Simulation summary

When trigonal SnSSe [P-3m1] ((0001) plane strained biaxially by +0.5%) is calculated with PBE+D3(BJ), the out-of-plane strain normal to (0001) is -0.520 %.
We ran CHGNet 0.3.0 (machine-learned potential) on orthorhombic Ti-W compound TiW [Cmmm] (remark: without LO-TO splitting) and found that its ω_max(Γ) is 175 cm-1.
We ran MEAM (force field) on orthorhombic Mn-Fe compound MnFe2 [Cmme] and found that its Hill-averaged shear modulus G_H is 69.54 GPa and its E_Hill is 182.3 GPa.
We ran HSE06 on a 2D sheet of SnSb2Te4 (biaxially strained in plane by +2.4%) and found that its ionization potential (IP) is 5.39 eV.
When tetragonal LiBSiSe4 [I-4] is calculated with PBEsol, the θ_D from elastic constants is 260.6 K.
We ran PBE+D3(BJ) on CdGeAs4P2 [P-6m2] (at 3 GPa) and found that its V/N is 18.1 Å3/atom.
When CuZn5Te6 [P3m1] is calculated with PET-OMat-S (machine-learned potential), the lowest zone-center optical phonon frequency (negative if imaginary) is 20.96 cm-1.
When monoclinic GeSi3 [Cm] (uniaxial [100] strain of -1.5%) is calculated with PBEsol, the unit cell dimension a is 19.89 angstrom, the cell parameter along the b axis is 3.907 angstrom, the unit-cell edge length c is 6.726 angstrom, the crystal density is 3.162 g/cm^3, the average nearest-neighbor distance ⟨d_NN⟩ is 2.351 angstrom and the min. Si–1NN distance is 2.332 angstrom.
We ran r2SCAN+rVV10 on monoclinic Ni-Au-Ag compound Ni2AuAg [C2/m] (ferromagnetic (100) sheets with alternating magnetization) (remark: doubtful: it includes the strain energy of another functional's geometry) and found that its ΔE relative to the ferromagnetic (FM) start is 4.20 meV per Ni atom.
When cubic Cd4Te3Se [P-43m] ((111) plane strained biaxially by -0.5%) is calculated with HSE06, the calculated minimum direct band gap is 1.048 eV.
We ran PBE on monoclinic molybdenum iron aluminum germanide Mo3Fe3AlGe [Pm] and found that its formation energy per atom is 0.00 eV atom⁻¹.
When a sheet of PtSSe (-1.5% biaxial strain in its plane) is calculated with r²SCAN, the calculated electronic band gap is 1.76 eV.
When GaAl2BN4 [Pm] is calculated with rSCAN (remark: doubtful: it includes the strain energy of another functional's geometry), the formation energy per atom is -1.08 eV atom⁻¹.
We ran PBE on a 2D sheet of Mo2S2SeTe and found that its CBM effective mass is 0.67 m_0.
We ran MACE-MPA-0 (machine-learned potential) on tetragonal lead zirconium tin oxide Pb2ZrSnO6 [P4mm] and found that its V/N is 14.8 Å3/atom.
We ran r²SCAN on monoclinic magnesium zinc oxide Mg2ZnO3 [C2/m] (C2/m chemical order, 44% hetero-pairs) and found that its formation energy per atom is -2.55 eV atom⁻¹.